Computed values

compound & space group & system & functional & remark & result \\
\hline
diffusion of Ga along the Cu(111)–β-Si$_{3}$N$_{4}$(0001) coincidence boundary & - & 9:1 coincidence cell, rotation angle 0°, Si$_{3}$N$_{4}$ strained by -0.3% and -0.3% & PBEsol & the same calculation in r2SCAN missed its lab check; an idealized interface & activation energy Q for diffusion parallel to [$\bar{1}$01], incl. any defect formation 1.82 eV; activation energy Q for diffusion parallel to [1$\bar{2}$1], incl. any defect formation 1.82 eV; minimum activation energy over directions, referenced to bulk diffusion -0.15 eV; activation energy in the easiest direction minus the bulk value, plus the segregation energy -0.33 eV \\
IrF$_{6}$* → IrF$_{5}$* + F* on Ir(111) precovered with 21.3 B/nm² & - & supercell area of 1.03 nm² & rev-vdW-DF2 & this method missed its lab check on clean surfaces' barriers; the surface itself rearranges; an adsorbed state may be short-lived; the search may have missed a lower arrangement of the layer & barrier height from the adsorbed reactant to the transition state 0.04 eV \\
inward diffusive transport of hydrogen at the stepped (211)-oriented Rh surface & - & H coverage 15.5 nm⁻² (11 per cell), least strongly bound atom, lowest-energy subsurface site at depth ≤ 2.15 Å → lowest-energy site at depth 2.15–4.3 Å, others stay on the surface & RPBE on rescaled rev-vdW-DF2 geometries & not checked against measurements & zero-point-exclusive overall barrier height 0.41 eV \\
C54 TiSi$_{2}$ (101) twin boundary with Co substituting for Ti & - & 1.24 solute atoms per nm², axes named a < b < c & LAK + Landauer transport & the same calculation in r2SCAN missed its lab check on pure metals' clean boundaries; may not be converged & additional specific resistance due to the solute 0.64 fΩ m²; area-specific resistance 1.60 fΩ m²; electron reflection coefficient R (mean) 50.9 %; areal Landauer conductance 0.3174 ×10¹⁵ S/m² \\
penetration of atomic nitrogen into the silicon-terminated (112) surface of tetragonal-phase WSi$_{2}$ & - & 4.8 N/nm² (4/cell), weakest-bound adatom, surface → subsurface (≤ 2.15 Å deep), most stable site of each, rest on the surface & RPBE + harmonic transition-state theory on rescaled rev-vdW-DF2 geometries and vibrations & not checked against measurements; the saddle leads to a state with a displaced host atom & base-10 logarithm of the rate constant in s⁻¹ at 200 °C -7.3; base-10 logarithm of the rate constant in s⁻¹ at 300 °C -3.7; base-10 logarithm of the rate constant in s⁻¹ at 400 °C -1.3 \\
single oxygen vacancy with an added NH unit near the amorphous La$_{2}$O$_{3}$/amorphous SiO$_{2}$ heterointerface & - & 0.5 Å into the a-La$_{2}$O$_{3}$ from interface 1 & HISS & one site in one model; the passivant doesn't stay bonded at the defect; an unsure charge correction; its depth differs with its charge; the same calculation in HSE06 missed its lab check & thermodynamic charge-state transition energy (+3/0) measured from the valence band top of amorphous La$_{2}$O$_{3}$ 2.12 eV \\
diffusion of the Si vacancy along the coincidence interface of Si-terminated NiSi2(111) with O-terminated α-quartz SiO2(0001) & - & 7:4 coincidence cell, rotation angle 19.1°, SiO$_{2}$ strained by 2.4% and 2.4% & PBEsol & the same calculation in r2SCAN missed its lab check; an idealized interface & E$_{segr}$ vs the same defect in bulk NiSi$_{2}$ (<0 = bound) 0.15 eV \\
amorphous mixed oxide of indium, gallium and zinc in the atomic proportions 3:2:1 & - & O atom (bonded to 2 In and 2 Ga; to 1 In and 2 Ga without the defect; 2.71 Å from the defect) at interstitial H (charge -1; as H on metal; nearest metals In at 1.8 Å, In at 1.9 Å, Ga at 2.9 Å, Ga at 3.0 Å and Ga at 3.1 Å) & HSE06 on r²SCAN geometries & such values missed their lab check; a learned potential made the glass; usually not the lowest form at this charge; includes a lasting rearrangement of the glass & NQCC C_Q for ¹⁷O 2.29 MHz \\
gas-phase dissociative ionization e⁻ + Cr(CO)4(NMe3) → Cr(CO)4 + NMe3⁺ + 2 e⁻ & - & - & r²SCAN-D4//ωB97X-D3(BJ) & not checked against measurements & thermochemical threshold E$_{th}$(0 K) 9.04 eV \\
the reaction Hf(CH3O)(MeCp)2(CH3)* → Hf(cyclo[C(CH2)CHCHCHCH])(CH3O)(MeCp)(CH3)* + H* on Hf/N-terminated HfN(100) & - & - & harmonic transition-state theory on r²SCAN+rVV10//rev-vdW-DF2 & the same calculation in rev-vdW-DF2 missed its lab check on barriers; an adsorbate's ring lies on the surface, and has nearly left its metal & common logarithm of the rate constant of the back reaction in s⁻¹ per site, at 300 °C and unit coverages -9.3 \\
single Sn adatom, θ-TaN(0001) with full NH coverage in place of the next N & - & - & rev-vdW-DF2 & an idealized termination & shortest distance to an N atom at the transition state of the lowest-barrier hop 2.14 Å; height above the topmost atom of the clean surface at the saddle point of the lowest-barrier hop 0.69 Å; Bader charge in the transition state (TS) of the easiest hop 0.97 e; unsigned Hirshfeld spin moment of the adatom in the transition state for the easiest hop 0.00 μB \\
bare GaAs(110) & - & C atom (in CH3O; bonded to 3 H and O) of the adsorbed product of the step MeOH → OMe* + H* (MeOH dissociates at a bond to H), coverage 0.74 per nm² & r²SCAN ΔSCF on r²SCAN+rVV10 geometries & its lab check passed, but had no case like this; the product may have lower forms & binding energy E$_{b}$ of the carbon 1s level with respect to the vacuum level of the surface without adsorbates (calibrated to one measured line) 290.42 eV \\
amorphous In-Ga mixed oxide with a molar In-to-Ga ratio of 1:1 & - & O atom (bonded to 2 In and 1 Ga; 2.58 Å from the defect) at an O vacancy with one H 3.4 Å away (charge -1; as H on metal; the missing O was bonded to 3 In and 1 Ga; the metals nearest to the vacant site are In at 1.5 Å, In at 2.0 Å, Ga at 2.2 Å, In at 3.3 Å and Ga at 3.6 Å) & r²SCAN & such values missed their lab check; a learned potential made the glass; metals trap two of the electrons, and in HSE06 such forms are almost never as stable as charge +1 & NQCC C_Q for ¹⁷O 4.34 MHz; η (EFG) 0.81 \\
IrAl & Pm$\bar{3}$m & Mn dopant on an Ir site (Mn$_{Ir}$) & r²SCAN & not checked against measurements; the ideal crystal is unstable in this method; may not be converged with the cell's size & heat of solution of manganese (references: bulk Mn and bulk Ir) 0.91 eV \\
alpha-Al$_{2}$O$_{3}$ & - & Ca-Zr pair (Ca$_{Al}$–Zr$_{Al}$), charge -1, spin 1/2, about C3 symmetry, nucleus: Zr with 6 O at 2.07 to 2.14 Å, part of the defect and with the most spin & PBEsol on HSE06 geometries & not checked against measurements & quadrupole interaction constant eQV_zz/h for zirconium-91 12.6 MHz \\
gaseous SiHEt3 & - & name: triethylsilane & binary-encounter-Bethe (BEB) theory on G0W0 levels//ωB97X-D3(BJ) & not checked against measurements & electron-impact total ionization cross section (TICS) at 100 eV 21.4 Å²; electron-impact total ionization cross section (TICS) at 200 eV 16.5 Å²; electron-impact total ionization cross section (TICS) at 500 eV 9.50 Å²; electron-impact total ionization cross section (TICS) at 1000 eV 5.70 Å² \\
amorphous mixed oxide of indium, gallium and zinc in the atomic proportions 2:1:2 & - & Ga atom (with a share of the trapped electrons; neighbours O at 1.86, 1.89 and 1.94 Å; nearest metal In at 2.69 Å; 1.48 Å from the defect) at an O vacancy with one H 3.2 Å away (charge -1; as H on metal; the missing O was bonded to 1 In, 1 Ga and 2 Zn; the metals nearest to the vacant site are Ga at 1.5 Å, In at 1.9 Å, Zn at 2.2 Å, In at 3.0 Å and In at 3.6 Å) & r²SCAN & such values missed their lab check; a learned potential made the glass; metals trap two of the electrons, and in HSE06 such forms are almost never as stable as charge +1; the sign means little, as η is near 1 & C_Q(⁷¹Ga) -15.3 MHz; η (EFG) 0.91 \\
β-Ga2O3 & C2/m & Al on Ga's site next to Fe on Ga's site, charge 0, spin 5/2, on the Ga site with 6 O at a mean 2.00 Å and the Ga site with 6 O at a mean 2.00 Å, about C1 symmetry, nucleus: O with 1 Ga at 1.84 Å, 1 Al at 1.89 Å and 1 Fe at 1.96 Å, 1.96 Å from the atom with the most spin & r²SCAN on HSE06 geometries & in a test radical the isotropic part was over 25% off the all-electron value & a$_{iso}$(¹⁷O) -15.2 MHz; axial component of the ¹⁷O hyperfine tensor, (A∥ − A$_{iso}$)/2 -2.59 MHz \\
α-cristobalite SiO$_{2}$(101) surface with 4.9 single silanol groups/nm² & - & reaction O-GaMe2* + Me2NNH2 → O-GaMe(NHNMe2)* + CH4 (co-reactant's ligand exchange; following O-H* + GaMe3 → O-GaMe2* + CH4; the grafted Ga is bonded to one O and one OH of the surface), cell area 1.63 nm² & RPBE//r²SCAN+rVV10 & not checked against measurements; includes a rearrangement of the surface & reactant adsorption energy (negative if bound) -0.55 eV \\
anatase-phase TiO$_{2}$/HfO$_{2}$ superlattice with (100) interfaces & - & 2 and 1 cation planes in turn, stress-free, space group Imma, the ideal anatase cell's axes, single domain at 0 K and fixed strain & r²SCAN+rVV10 with PBEsol's Born charges and ε∞ & this method missed its lab check; functionals give different space groups & dielectric constant perpendicular to the layers from a finite difference between ±1 MV/cm 48.4; induced polarization P$_{ind}$ (1 MV/cm, E ⊥ layers) 4.19 μC/cm2; energy storage density (ESD) for a cross-plane field of 1 MV/cm 2.08 J/cm³ \\
MoP & P$\bar{6}$m2 & unsupported (10$\bar{1}$0) film with a thickness of 0.84 nm, made, 6 atomic planes, asymmetric terminations, P-terminated upper surface with an ordered array of 9.7 O adatoms per nm², 300 K, current parallel to [1$\bar{2}$10] & RPBE on rescaled r²SCAN geometries & not checked against measurements; very sensitive to the Fermi level & conductance per unit width in the ballistic limit (Fermi energy shifted by -0.2 eV) 5.34 G₀/nm; conductance per unit width in the ballistic limit (Fermi energy shifted by -0.1 eV) 5.76 G₀/nm; conductance per unit width in the ballistic limit (Fermi energy shifted by +0.1 eV) 5.77 G₀/nm; conductance per unit width in the ballistic limit (Fermi energy shifted by +0.2 eV) 5.66 G₀/nm \\
ordered Hf$_{0.5}$Zr$_{0.5}$O$_{2}$ & Pc & Ta-Y pair (Ta$_{Hf}$–Y$_{Zr}$), polar orthorhombic phase, Hf and Zr in alternate (001) planes, charge -1, spin 1/2, about C1 symmetry, nucleus: O with 1 Ta at 2.04 Å, 1 Zr at 2.14 Å and 1 Hf at 2.16 Å, 2.04 Å from the atom with the most spin & r²SCAN on HSE06 geometries & in a test radical the isotropic part was over 25% off the all-electron value & a$_{iso}$(¹⁷O) -0.18 MHz; axial component of the ¹⁷O hyperfine tensor, (A∥ − A$_{iso}$)/2 -3.20 MHz \\
substrate-free film of 6 cation layers cut parallel to (0001) from a wurtzite-type GaN crystal (P63mc) & - & 2 H⁺ on the negative surface balanced by as many OH⁻ on the positive surface, adsorbed in a 35 Å² (2×2) cell & r²SCAN+rVV10 & not checked against measurements; unsure, as the film's gap is nearly or fully closed in r2SCAN+rVV10; rough & E(triplet) − E(singlet) 1.8 eV \\
bare Cu(111) & - & reaction SiH3* → SiH2* + H* (further dissociation; following SiH4 → SiH3* + H*; the grafted Si is bonded to three Cu of the surface), 0.88 nm² cell & transition-state theory on rev-vdW-DF2//r²SCAN+rVV10 & not checked against measurements & log₁₀ of the first-order rate constant for barrier crossing at 100 °C, in s⁻¹ 8.2; log₁₀ of the first-order rate constant for barrier crossing at 200 °C, in s⁻¹ 9.1; log₁₀ of the first-order rate constant for barrier crossing at 300 °C, in s⁻¹ 9.7; log₁₀ of the first-order rate constant for barrier crossing at 400 °C, in s⁻¹ 10.1 \\